r2SCAN+U gives Co2P5O16 (P2/c) an effective DOS N_v (T = 300 K) of 2.7e+20 per cm³, a valence-band separation E_v1 − E_v2 within the VBM spin channel of 0.00 eV and a magnitude of the VBM offset between spin channels of 0.02 eV.
r2SCAN+U predicts that Ni5(SeO3)4Cl2 (No. 2) has an effective DOS N_v (T = 300 K) of 6.2e+20 per cm³, a valence-band separation E_v1 − E_v2 within the VBM spin channel of 0.09 eV and a magnitude of the VBM offset between spin channels of 0.03 eV.